Calculated properties

When YV₂B₆ [P6/mmm] is calculated with r2SCAN, the optical absorption per unit volume of a small spherical particle in water between 400 and 700 nm is 14 μm²/μm³ and the optical absorption per unit volume of a small spherical particle in water between 700 and 1350 nm is 4.6 μm²/μm³. We ran r2SCAN on Sc₆MnP₂ [P-62m] and found that its optical absorption per unit volume of a small spherical particle in water between 400 and 700 nm is 18 μm²/μm³ and its optical absorption per unit volume of a small spherical particle in water between 700 and 1350 nm is 5.9 μm²/μm³. When HfTi2Ir3 [P4/mmm] is calculated with r2SCAN, the optical absorption per unit volume of a small spherical particle in water between 400 and 700 nm is 9.3 μm²/μm³ and the optical absorption per unit volume of a small spherical particle in water between 700 and 1350 nm is 4.8 μm²/μm³. When ThMgHg [P-62m] is calculated with r2SCAN, the optical absorption per unit volume of a small spherical particle in water between 400 and 700 nm is 19 μm²/μm³ and the optical absorption per unit volume of a small spherical particle in water between 700 and 1350 nm is 3.3 μm²/μm³. When Mg₄Co₇Sb₆ [Im-3m] is calculated with r2SCAN, the optical absorption per unit volume of a small spherical particle in water between 400 and 700 nm is 14 μm²/μm³ and the optical absorption per unit volume of a small spherical particle in water between 700 and 1350 nm is 4.0 μm²/μm³. When AgV₄S₈ [F-43m] is calculated with r2SCAN, the optical absorption per unit volume of a small spherical particle in water between 400 and 700 nm is 13 μm²/μm³ and the optical absorption per unit volume of a small spherical particle in water between 700 and 1350 nm is 6.2 μm²/μm³. We ran r2SCAN on Ti3Nb2Mo3 [Immm] and found that its optical absorption per unit volume of a small spherical particle in water between 400 and 700 nm is 13 μm²/μm³ and its optical absorption per unit volume of a small spherical particle in water between 700 and 1350 nm is 4.0 μm²/μm³. We ran r2SCAN on TmPdZn [P-62m] and found that its optical absorption per unit volume of a small spherical particle in water between 400 and 700 nm is 24 μm²/μm³ and its optical absorption per unit volume of a small spherical particle in water between 700 and 1350 nm is 4.6 μm²/μm³. When As₃Se₄ [C2/m] is calculated with r2SCAN+rVV10, the optical absorption per unit volume of a small spherical particle in water between 400 and 700 nm is 6.5 μm²/μm³ and the optical absorption per unit volume of a small spherical particle in water between 700 and 1350 nm is 2.3 μm²/μm³. When NaTl [P6₃/mmc] is calculated with r2SCAN, the optical absorption per unit volume of a small spherical particle in water between 400 and 700 nm is 17 μm²/μm³ and the optical absorption per unit volume of a small spherical particle in water between 700 and 1350 nm is 3.5 μm²/μm³. When ScPd₂Si [Pnma] is calculated with r2SCAN, the optical absorption per unit volume of a small spherical particle in water between 400 and 700 nm is 15 μm²/μm³ and the optical absorption per unit volume of a small spherical particle in water between 700 and 1350 nm is 5.1 μm²/μm³. We ran r2SCAN on Y₆Ag₅ [Immm] and found that its optical absorption per unit volume of a small spherical particle in water between 400 and 700 nm is 34 μm²/μm³ and its optical absorption per unit volume of a small spherical particle in water between 700 and 1350 nm is 7.4 μm²/μm³.